Computed values

We ran MS-B86bl on Cu3NiAl4 (P4/mmm, tetragonal) and found that its density of states within about 0.4 eV of the Fermi level is 0.239 states/eV per atom. We ran r²SCAN+D3(BJ) on Zr_i^0 in Pt3ZrTeSe7 (P3m1, trigonal) (36-atom simulation cell, with respect to the elemental phases) and found that its formation energy is -1.64 eV. We ran vdW-DF3-opt1 on As_Se in a sheet of HfSe2 (1/32 substitution) and found that its computed widest gap near the Fermi level is 0.598 eV and its computed gap between filled and empty levels is 0.000 eV. When Mn2Ga3(110) surface (P4/m, tetragonal) (film thickness 8.5 Å) is calculated with r²SCAN, the surface energy is 1.30 J/m2.